First-principles data

[r2SCAN+rVV10] rhombohedral SnY₃Rb₃Se₈ (No. 166): calculated band gap = 0.38 eV
[GW (G0W0 from r2SCAN)] cubic NiRb₂F₆ (No. 225): calculated band gap = 6.04 eV